SOGGA11 predicts that a neutral Sb-on-vanadium antisite in V4Co5Sb5 [No. 82] (28-atom supercell, elemental reference states) (remark: doubtful: it includes the strain energy of another functional's geometry) has a formation energy E_f of 2.4 eV.
r2SCAN+D3(BJ)+SOC gives the neutral Ag self-interstitial in Ag9ZnIn2 [No. 123] (24-atom supercell, elemental reference states) (remark: doubtful: it includes the strain energy of another functional's geometry) a formation energy E_f of 2.7 eV.
r2SCAN+SOC predicts that a neutral C interstitial in MgZr3Pd12 [P4/mmm] (32-atom cell, from the pure elements) (remark: doubtful: it includes the strain energy of another functional's geometry) has a formation energy E_f of 2.5 eV.
PET-OMat-S (machine-learned potential) predicts that a neutral vacant Se site (site 2 of 6) in Ge8SSe6Te [No. 1] (32-atom supercell, elemental reference states) has a formation energy E_f of 2.1 eV.
DFT-HSE06 gives a neutral vacant In site in Sn2In3AuS8 [No. 160] (28-atom supercell, elemental reference states) (remark: doubtful: it includes the strain energy of another functional's geometry) a formation energy E_f of 2.5 eV.
DFT (LDA) gives a neutral vacant Se site (site 2 of 2) in Ga6Te3Se2S [No. 8] (36-atom supercell, elemental reference states) (remark: doubtful: it includes the strain energy of another functional's geometry) a formation energy E_f of 3.0 eV.
MS0 gives a neutral interstitial B atom in CaIn3 [No. 194] (24-site supercell, μ_Ca at the Ca-rich limit) (remark: doubtful: it includes the strain energy of another functional's geometry) a formation energy E_f of 2.2 eV.
DFT-PBEsol gives a neutral vacant Ga site (6-fold site) in ZnGa5O8 [No. 119] (28-atom supercell, elemental reference states) (remark: doubtful: it relaxed to a cell whose proportions differ from the given one's by over 8%) a formation energy E_f of 2.3 eV.
DFT (LDA) gives a neutral Cd-on-Mg antisite in MgCdZn2O4 [No. 10] (32-atom supercell, elemental reference states) (remark: doubtful: it includes the strain energy of another functional's geometry) a formation energy E_f of 3.2 eV.
PET-OMAD-S (machine-learned potential) gives a neutral vacant N site (next to 2 Hf, 2 Ti and 2 Zr) in Hf3Zr3Ti2N8 [No. 8] (48-atom supercell, elemental reference states) a formation energy E_f of 3.2 eV.
PBEsol+D3(BJ) gives a neutral vacant As site (site 5 of 8) in Ga3Al5As8 [No. 6] (64-atom supercell, elemental reference states) (remark: doubtful: it includes the strain energy of another functional's geometry) a formation energy E_f of 3.9 eV.
r2SCAN+SOC gives the neutral Cu self-interstitial in YPt2Cu2 [No. 139] (25-atom supercell, elemental reference states) (remark: doubtful: it includes the strain energy of another functional's geometry) a formation energy E_f of 0.6 eV.
PET-OMat-S (machine-learned potential) predicts that a neutral interstitial H atom in TaW2B4 [No. 71] (35-atom supercell, elemental reference states) has a formation energy E_f of 1.7 eV.
DFT-PBEsol predicts that a neutral vacant Fe site (site 1 of 4) in Fe7Ni [No. 166] (32-site supercell, μ_Fe at the Fe-rich limit) has a formation energy E_f of 2.3 eV.
DFT-HSE06 predicts that a neutral Nb-on-Rh antisite (site 4 of 4) in ScNb2Rh9 [P4/mmm] (48-atom cell, from the pure elements) (remark: doubtful: it includes the strain energy of another functional's geometry) has a formation energy E_f of 0.4 eV.
DFT-r2SCAN gives a neutral vacant Ta site in HfTaV2Ge2 [No. 99] (24-atom supercell, elemental reference states) a formation energy E_f of 2.7 eV.
PET-MAD-S 1.6 (machine-learned potential) gives the neutral Cu self-interstitial in Ag2CuAl2 [No. 166] (35-atom supercell, elemental reference states) (remark: doubtful: the cells may differ in a second way, such as a distortion that only some of them made, so their differences needn't come from the stated change) a formation energy E_f of 0.7 eV.
DFT-HSE06 predicts that a neutral P-on-B antisite (site 5 of 6) in B6N3P2As [P3m1] (48-atom cell, from the pure elements) (remark: doubtful: it includes the strain energy of another functional's geometry) has a formation energy E_f of 5.8 eV.
DFT-PBEsol predicts that a neutral vacant Rh site in YRhPtSi2 [No. 119] (25-atom supercell, elemental reference states) has a formation energy E_f of 1.9 eV.
DFT-r2SCAN gives a neutral Ge-on-Ta antisite in Ta6AlGe [No. 200] (32-atom supercell, elemental reference states) a formation energy E_f of -0.1 eV.
PET-MAD-S 1.6 (machine-learned potential) predicts that a neutral Rh vacancy in IrRh [P4/mmm] (32-atom cell, Ir-rich) has a formation energy E_f of 2.0 eV.
DFT-PBEsol gives a neutral Lu vacancy in KLuO2 [P63/mmc] (32-atom cell, from the pure elements) a formation energy E_f of 12.5 eV.
DFT-HSE06 predicts that a neutral vacant S site (site 2 of 5) in Cd2Zn3S5 [No. 8] (30-atom supercell, elemental reference states) (remark: doubtful: it includes the strain energy of another functional's geometry) has a formation energy E_f of 3.5 eV.
DFT-HSE06 predicts that a neutral interstitial N atom in ScHf3Al8 [No. 156] (36-atom supercell, elemental reference states) (remark: doubtful: it includes the strain energy of another functional's geometry) has a formation energy E_f of -0.7 eV.